Simulation summary

At the a mean-field microkinetic model on rev-vdW-DF2 (worse than guessing on published processes) level, thermal Mo ALD on Mo(110) with Mo((CH3)3CN)2(N(CH3)2)2 as the precursor and then SiH(CH3)3 as the co-reactant (doses: 10 Pa for 2 s then 100 Pa for 10 s, with 5 s purges) (remark: this model missed its lab check; the model has no sink for the precursor's carbon, so any that stays limits growth; saturation is unsure, as dense layers rebuild the surface; no growth of Mo, with solid C favoured; that may be false, as this functional puts deposition too far uphill) shows a net number of Mo atoms deposited per unit area per cycle at 300 °C of 0.00 atoms/nm² and a net number of Mo atoms deposited per unit area per cycle at 400 °C of 0.00 atoms/nm².